Calculated properties

- one Ir-for-Si substitution 2.5 Å deep in tetragonal MoSi2(112) with Si termination: rev-vdW-DF2 signed vertical distance of Ir above the clean slab's top atoms -2.19 angstrom, deviation of the iridium atom from the regular lattice position 0.34 angstrom, shortest d(Ir–Si) 2.46 angstrom, shortest d(Ir–Mo) 2.53 angstrom, Bader net atomic charge Q(Ir) -1.10 e, max. host atom displacement 0.35 angstrom